First-principles data

Compound, Symmetry, System, Functional, Minimum optical phonon frequency ω_min at the Γ point (imaginary modes negative) [cm-1]
VRu2, Immm, under biaxial strain of -0.8% in the (100) plane, PBEsol, 96.03